Simulation summary

Calculations on the Sc-Pt-In compound Sc4PtIn12 (Im-3m) with DFT-r2SCAN yield a bulk modulus K of 72 GPa.
Calculations on NbCsBr3Cl3 (R3m) with DFT-HSE06 yield a calculated VBM–CBM gap of 2.48 eV.
With DFT-r2SCAN, we obtain for Sr4PaNp3N8 (strontium protactinium neptunium nitride) (R-3m) a net magnetization of 0.43 T and a spin polarization at EF of 98 %.
Calculations on the Hf-Co-Pt compound Hf6Co2Pt (Immm) with DFT-r2SCAN yield a 5d orbital population per Hf atom (occupied states) of 3.0, a DOS-weighted average of E − EF over occupied Hf 5d states of -2.16 eV, a 3d orbital population per Co atom (occupied states) of 7.9, a DOS-weighted average of E − EF over occupied Co 3d states of -2.21 eV, a 5d orbital population per Pt atom (occupied states) of 8.8 and a DOS-weighted average of E − EF over occupied Pt 5d states of -4.18 eV.